compound; space group; case; functional; remark; result
hexagonal gallium nitride; -; nearest-neighbor Cd_{Ga}–Beᵢ pair, lowest-energy configuration for each charge state; DD-r2SCAN; not checked against measurements; "Ω_rel for q = +1 with EF at the valence-band maximum 14.2 Å^3; relaxation volume at charge +1, Fermi level at the bottom of the conduction band 20.2 Å^3; change in formation energy per unit tensile biaxial strain in the (001) plane for charge state +1 with the Fermi level at the valence band maximum -263 meV/%; strain derivative of the defect formation energy for uniaxial stress along [100] (tensile strain positive), charge state +1, EF at the VBM, minimum over defect orientations -100 meV/%; strain coefficient of the formation energy (tension positive) for uniaxial loading along [100] with free lateral relaxation, most positive over orientations, charge +1, Fermi level at EV -65 meV/%"
amorphous In-Ga-Zn oxide (In:Ga:Zn = 2:1:2); -; "O atom (bonded to 1 In and 2 Ga; to 2 In and 2 Ga without the defect; 2.84 Å from the defect) at an O vacancy (charge +2; the missing O was bonded to 2 In and 1 Zn; nearest metals In at 2.3 Å, Zn at 2.6 Å, Zn at 2.8 Å, In at 2.9 Å and Zn at 3.2 Å)"; DFT-r2SCAN; "not checked against measurements; a learned potential made the glass; without the cell's charged background, about 0.2 eV higher per unit of positive charge; with the core hole its sign may differ"; "initial-state ΔBE(O 1s) vs. the O mean in the defect-free film 1.05 eV; defect-induced initial-state shift in the O 1s binding energy of the same atom 0.26 eV"
α-quartz silica; P3₂21; nearest-neighbor Ge_{Si}–S_{O} pair, charge +1, spin 1/2, about C1 symmetry, nucleus: O with 2 Si at 1.58 to 1.63 Å, 3.0 Å from the atom with the most spin; DD-PBE0 on HSE06 geometries; -; "¹⁷O isotropic hyperfine coupling constant -3.43 MHz; ¹⁷O dipolar hyperfine coupling T (A∥ = a_iso + 2T) -4.70 MHz; ¹⁷O nuclear quadrupole coupling e²Qq/h -5.51 MHz; net unpaired spin inside the atomic Voronoi polyhedron 0.025 electrons"
CoSi (cobalt monosilicide); P2₁3; I trapped at a vacancy of Si, I adjacent to 7 Co and 6 Si, including the cost of creating the vacancy, HI as I source with H₂ as by-product, elemental reservoir for the removed Si; PBEsol on rescaled r2SCAN geometries; not checked against measurements; "heat of solution without zero-point correction 5.72 eV; energy of solution corrected for zero-point vibrations using r2SCAN frequencies 5.74 eV"
rhombohedral lanthanum aluminate; R-3c; Mn_{Al} defect; DFT-r2SCAN; -; "distance between Mn and its nearest neighbor O in the 0 charge state 1.90 Å; Mn off-site displacement, q = 0 0.00 Å; distance between Mn and its nearest neighbor O in the -1 charge state 2.05 Å; Mn off-site displacement, q = -1 0.00 Å"
a shorted capacitor of polar (Pca21) ZrO2 (001) between W(110) electrodes; -; 8 cation planes thick, bcc W strained to fit the film, abrupt single-domain model, polarization counted from cubic fluorite, with 1/2 H added for each outermost cation at its top interface, polarized away from the top interface; r2SCAN+rVV10; the same calculation in HSE06 missed its lab check; "electron SBH at the interface on the tail side of the polarization vector 1.56 eV; n-type SBH (polarization into the interface) 1.92 eV; p-type Schottky barrier with polarisation pointing away from the interface 2.86 eV; Schottky barrier for holes ΦBp (P toward the contact) 2.50 eV"
Al–EtCp bond cleavage in Al(CH₃CH(CH₂)CH₃)(EtCp)*, giving Al(CH₃CH(CH₂)CH₃)* and EtCp*, on Al/Ru-terminated RuAl(110); -; -; harmonic transition-state theory on r2SCAN+rVV10//rev-vdW-DF2; "the same calculation in rev-vdW-DF2 missed its lab check on barriers; an adsorbate's ring lies on the surface, and has nearly left its metal; the slab's lower magnetic state isn't used"; "log10(kf/s⁻¹) at 200 °C 11.2; log10(kf/s⁻¹) at 300 °C 11.6; log10(kf/s⁻¹) at 400 °C 11.8"
loss of one H atom from adsorbed NH₃ to the Mo(110) surface, leaving NH₂* and H*, at an iodine precoverage of 6.2 atoms per nm²; -; surface cell area 1.12 nm²; optB88-vdW//rev-vdW-DF2; not checked against measurements; energy of reaction with all species adsorbed separately -0.53 eV
bare (0001)-oriented Ru; -; "band of the symmetric Ti-Cl stretch of Cl bonded to Ru and Ti (mixed with the Ti-Cl stretch of Cl bonded to two Ru and Ti; Ru-Ti stretch of Ti bonded to three Cl and Ru; one mode per cell) at the reacting site after the step TiCl4 → TiCl3* + Cl*, cell area 1.0 nm²"; rev-vdW-DF2; "not checked against measurements; the product may have lower forms"; out-of-plane IR intensity per cell 5.6 km/mol
gas-phase reaction Si(CH₃)₃(N(CH₃)₂) + CH₃SH → Si(CH₃)₃(SCH₃) + HN(CH₃)₂; -; -; r2SCAN-D4//ωB97X-D3(BJ); "the same calculation in ωB97M-V missed its lab check on activation energies; part of the path wasn't followed, so the barrier may be higher"; activation enthalpy at 298 K relative to the separated reactants on the singlet surface 74.9 kJ/mol
Al (aluminum); Fm-3m; lanthanum diffusion via vacancies, substituting for Al, as a complex with a vacant Al site; DFT-r2SCAN; -; "La magnetic moment in the lowest-energy configuration 0 μB; relaxation volume in the lowest-energy state 20.4 Å^3; shortest La–Al interatomic distance in the most stable configuration 2.93 Å"
bare bixbyite Y₂O₃(111) slab; -; "etch step *OH + *OH → *O + H2O(g) (H2O forming from OH and a neighbouring OH; once the site has reacted with 2 HCl), 1.94 nm² surface cell"; r2SCAN+rVV10; the initial surface may have a lower form; ZPE correction to ΔE to the separated products -0.07 eV
PbZrO₃ (lead zirconate); Pbam; Ge_{Pb} defect, 4g Wyckoff position, first coordination shell of 4 oxygen atoms at an average distance of 2.50 Å; r2SCAN with HSE06 band edges; such peaks were too low in GaN; vertical emission energy for radiative hole capture by the -2 state 2.41 eV
polar orthorhombic (Pca21) Hf0.5Zr0.5O2 with Mg on 6.25% of the cation sites and compensating vacancies on 3.12% of the O sites; -; clamped to the polar phase's (111) plane at -2% biaxial strain, in its own lowest orientation, one quasi-random Hf15Zr15Mg2O62 cell; r2SCAN+rVV10; -; "V per cation 32.77 Å^3; in-plane film stress, averaged over the two in-plane directions (tensile > 0) -7.3 GPa"
Mo₂C (dimolybdenum carbide); Pbcn; gallium diffusion via vacancies, replacing molybdenum, paired with a molybdenum vacancy, with a < c < b; optB86b-vdW on r2SCAN geometries; "not checked against measurements; activation energies built on it missed their lab check"; "barrier to migration parallel to the (010) plane 2.95 eV; Em (3D), upper bound 2.95 eV; E_saddle,max (solute hops) − E_min (solute–vacancy pair) 0.75 eV"
Sn at the Mo(110)/Si-terminated 3C-SiC(111) coincidence interface; -; 1 solute per 0.84 nm², 6:5 surface unit cell match, twist angle 19.5°, SiC strain 2.3% and 0.2%; DFT-PBEsol; "not checked against measurements; an idealized interface, with no sites tried inside the SiC"; solute segregation energy to the lowest-energy site from a substitutional site in bulk Mo (negative if bound) -0.15 eV